Calculated properties

| Formula | Space group | System | Theory | γ$_{surf}$ [J/m2] |
|---|---|---|---|---|
| trigonal calcium nitride chloride (11$\bar{2}$0) | P$\bar{3}$m1 | film thickness 7.2 Å | GGA-PBE | 0.8 |